Simulation summary

α-Al2O3 (R-3c, #167), Zn-for-Al substitution adjacent to a Mg-for-Al substitution, charge -1, spin 1/2, about C1 symmetry, nucleus: O with 3 Al at 1.82 to 1.92 Å and 1 Zn at 1.95 Å, 2.66 Å from the atom with the most spin; HSE06 (remark: HSE06, which gave the structure, may spread the hole too far); smallest-magnitude principal value of the ¹⁷O hyperfine tensor 0.70 MHz; ¹⁷O HFC principal value A_ii (second largest in magnitude) 0.82 MHz; ¹⁷O A-tensor eigenvalue of largest magnitude -21.1 MHz; core-polarization contribution to the ¹⁷O isotropic hyperfine coupling constant 5.75 MHz
monoclinic HfO2, Zr-for-Hf substitution adjacent to a W-for-Hf substitution, charge +1, spin 1/2, about C1 symmetry, nucleus: O with 1 W at 1.95 Å and 2 Hf at 2.12 to 2.21 Å, 1.95 Å from the atom with the most spin; HSE06; smallest-magnitude principal value of the ¹⁷O hyperfine tensor 5.37 MHz; ¹⁷O HFC principal value A_ii (second largest in magnitude) 6.86 MHz; ¹⁷O A-tensor eigenvalue of largest magnitude -11.3 MHz; core-polarization contribution to the ¹⁷O isotropic hyperfine coupling constant 2.38 MHz
ordered Hf0.5Zr0.5O2 (Pc, #7), Pt-for-Hf substitution, polar orthorhombic phase, Hf and Zr in alternate (001) planes, charge -3, spin 1/2, about C1 symmetry, nucleus: O with 1 Hf at 1.99 Å, 1 Zr at 2.07 Å and 1 Pt at 2.26 Å, 2.26 Å from the atom with the most spin; HSE06 (remark: this charge is never the stable one); smallest-magnitude principal value of the ¹⁷O hyperfine tensor -73.3 MHz; ¹⁷O HFC principal value A_ii (second largest in magnitude) -74.1 MHz; ¹⁷O A-tensor eigenvalue of largest magnitude -137 MHz; core-polarization contribution to the ¹⁷O isotropic hyperfine coupling constant 17.0 MHz
monoclinic ZrO2 (P2_1/c, #14), Os-for-Zr substitution, charge +1, spin 3/2, about C1 symmetry, nucleus: O with 1 Os at 2.03 Å and 3 Zr at 2.19 to 2.35 Å, 2.03 Å from the atom with the most spin; HSE06; smallest-magnitude principal value of the ¹⁷O hyperfine tensor 2.29 MHz; ¹⁷O HFC principal value A_ii (second largest in magnitude) -5.46 MHz; ¹⁷O A-tensor eigenvalue of largest magnitude -8.07 MHz; core-polarization contribution to the ¹⁷O isotropic hyperfine coupling constant 3.27 MHz